compound, case, theory, remark, ¹⁷O NMR quadrupolar coupling parameter C_Q [MHz]
InGaZnO4 quenched into the amorphous state at 3 K ps⁻¹, "O atom (bonded to 1 In, 1 Ga and 1 Zn; 3.38 Å from the defect) at interstitial H (charge +1; as a hydroxyl; nearest metals Zn at 2.5 Å, Zn at 2.6 Å, In at 2.7 Å, Zn at 2.9 Å and Zn at 3.0 Å)", HSE06 on r²SCAN geometries, such values missed their lab check; a learned potential made the glass, 3.47